Calculated properties

Task: estimate the r2SCAN ΔSCF on r2SCAN+rVV10 geometries result for an N atom (bonded to 2 C and Sn; one of 2 alike) of intact adsorbed Sn(NMe2)4 on Mo(110) slab with a p(2×1) array of O adatoms in threefold-coordinated hollows (½ monolayer) (areal coverage of 0.89 per square nanometer) (remark: its lab check passed, but had no case like this; the hole is probably overscreened in this small cell).
Answer: nitrogen 1s electron binding energy below the Fermi level after calibration against a single experimental peak 397.88 eV

Task: estimate the HSE06-D3(BJ)//r2SCAN+rVV10 result for the reaction O-[C3H9Si]* + Hf(NMe2)4 → O-Hf(NMe2)3* + [C3H9Si]NMe2 (Hf(NMe2)4 = tetrakis(dimethylamido)hafnium) at a full inhibitor layer of (diethylamino)trimethylsilane (bound by SiMe3(NEt2) + H* → SiC3H9* + C4H11N; 2.5 per nm²) on amorphous HfO2 with 6.7 OH per nm² (1.19 nm² cell) (remark: not checked against measurements; one patch of a glass that a learned potential made; other bonds change too).
Answer: E(adsorbed products) − E(separated reactants) -0.30 eV and overall reaction energy, separated reactants to separated products -0.20 eV

Q: What does ωB97M-V//ωB97X-D3(BJ) give for the gas-phase dissociative ionization e⁻ + TiMeCl → TiCl + CH3⁺ + 2 e⁻ (remark: not checked against measurements)?
A: The thermochemical threshold at 0 K is 12.49 eV.

Q: What does harmonic transition-state theory on optB88-vdW//rev-vdW-DF2 give for Ni–PF₃ bond cleavage in adsorbed Ni(PF₃), giving Ni* + PF₃*, on Ni/Si-terminated NiSi(111) (remark: the same calculation in rev-vdW-DF2 missed its lab check on barriers)?
A: The log10 k_fwd (s⁻¹) at 200 °C is 2.4, the log10 k_fwd (s⁻¹) at 300 °C is 4.2, the log10 k_fwd (s⁻¹) at 400 °C is 5.4 and the log10 of the reverse rate coefficient in s⁻¹ per surface site at 300 °C, for unit coverages of the reacting species is 11.4.

Q: What does rev-vdW-DF2 give for adsorbed CHCHC on Hf/N-terminated HfN(100) (remark: the program warned about an electronic state)?
A: The total net Bader charge summed over the adsorbate atoms is -1.12 e, the Δφ on adsorption at 1.03 nm² per adsorbate is 0.39 eV and the highest harmonic vibrational frequency of the adsorbate is 2990 cm-1.

Q: What does r2SCAN on r2SCAN+rVV10 geometries give for a free-standing (111) slab of polar orthorhombic (Pca21) ZrO₂ with 10 cation layers (P along c, 1 F⁻ adsorbed on the P+ surface and 1 F substituting for O on the P− surface per 46 Å²) (remark: not checked against measurements)?
A: The specific surface energy (mean of both faces, relative to the crystal and free HF and H2O at 0 K) is 0.78 J/m^2, the formation energy relative to bulk monoclinic P21/c and gas-phase HF and H₂O at 0 K is 161.4 meV per cation, the energy of the parent bulk crystal relative to the bulk monoclinic (P21/c) phase is 50.0 meV per cation, the energy change ΔE on adding charges to the faces of the bare film by uptake of HF and loss of H₂O (per pair, negative when favoured) is -4.043 eV and the E_vac(P+ face) − E_vac(P− face) is 0.41 eV.

Q: What does r2SCAN on r2SCAN+rVV10 geometries give for a Si atom (bonded to 3 C and N) of intact adsorbed SiMe3(NMe2) on dried amorphous SiO2, with strained, exposed Si and 1.4 free OH per nm² (coverage 0.69 per nm²) (remark: one small patch, and a learned potential made the glass; the surface is metastable, as it has a lower form)?
A: The ground-state Bader charge of Si is 2.82 e, the q_Bader(Si) with the core hole (hole charge included) is 1.97 e and the adsorbate Bader electron gain in the core-hole state (overstates charge transfer) is 0.09.

Q: What does ωB97M-V//ωB97X-D3(BJ) give for gaseous NiI2 (name: nickel diiodide) (remark: not checked against measurements; not a one-electron transition, so may not be a spectrum's first strong band; probably a little low, as the bonds to iodine come out too short)?
A: The vertical electron affinity is 3.38 eV and the vertical detachment energy (VDE) of the anion is 3.46 eV.

Q: What does ωB97M-V//ωB97X-D3(BJ) give for the gas-phase dissociative electron attachment e⁻ + Rh(cod) → Rh⁻ + cod (cod: 1,5-cyclooctadiene) (remark: not checked against measurements; an atom's spin-orbit lowering may be too small)?
A: The thermochemical threshold at 0 K is 1.74 eV.

Task: estimate the ωB97X-D3(BJ) result for gaseous SiCl3(CHCH2CH3).
Answer: electric dipole magnitude 2.59 D

Q: What does PBE0-D3(BJ)//ωB97X-D3(BJ) give for the gas-phase dissociation SbO2(OH) → SbO2 + OH (remark: not checked against measurements)?
A: The bond dissociation energy (BDE) at 0 K is 2.67 eV.

Q: What does ωB97X-D3(BJ) give for gaseous SiF4(NMe3)⁻ (doublet, in loosely held pieces, anion of: tetrafluoro(trimethylamine)silicon) (remark: the ion is at best metastable)?
A: The net atomic charge of silicon in the Hirshfeld scheme is 0.23 e, the lowest F Hirshfeld atomic charge is -0.30 e, the most positive F net atomic charge by Hirshfeld partitioning is -0.27 e, the unpaired spin population on silicon from Hirshfeld analysis is 0.64, the minimum stockholder (Hirshfeld) spin population at an individual F atom is 0.01 and the highest Hirshfeld atomic spin density on any F atom is 0.10.

Task: estimate the r2SCAN+rVV10 result for Cu on Mo's site in free-standing monolayer 2H-MoS2 (remark: such values missed their lab check).
Answer: (-1/-2) charge transition level above the VBM 2.19 eV, (-1/-2) charge transition level below the CBM -0.43 eV and Fermi-level position of the -1/-2 charge-state transition, with the vacuum level as zero -3.97 eV

Q: What does PBE0-D3(BJ)//ωB97X-D3(BJ) give for Rh(CH₂CHCH₂)(CO)₂ + SiH₄ → Rh(SiH₃)(CO)₂ + CH₃CHCH₂ (silylation, gas phase) (remark: not checked against measurements)?
A: The Δ_rH(298 K) is 54.3 kJ mol⁻¹.

Task: estimate the r2SCAN on r2SCAN+rVV10 geometries result for the reaction Si-H + HF → Si-F + H2 of one molecule with one Si-H bond in hydrogenated amorphous silicon nitride (SiN:H) with 20% H (modelled as Si44N62H26) (at one 1.49 Å bond picked as typical, with the attacked Si bonded to 1 H and 3 N, and the leaving H to 1 Si) (remark: the same calculation in r2SCAN+rVV10 missed its lab check on reaction energies; the glass is a bond-switching model).
Answer: final-state energy relative to the free reactant molecule and pristine glass (by-product in the gas phase, negative if exoergic) -1.53 eV

Task: estimate the PBEsol (partly with r2SCAN force constants) + T-matrix and Boltzmann transport result for nitrogen incorporated on the phosphorus sublattice in zinc-blende gallium phosphide (F-43m) (N_defect = 1E+20 cm-3, zero defect charge) (remark: the same calculation in r2SCAN missed its lab check).
Answer: κ_L at 200 K 108 W m⁻¹ K⁻¹, κ_L at 400 K 51.3 W m⁻¹ K⁻¹ and κ_L at 600 K 32.3 W m⁻¹ K⁻¹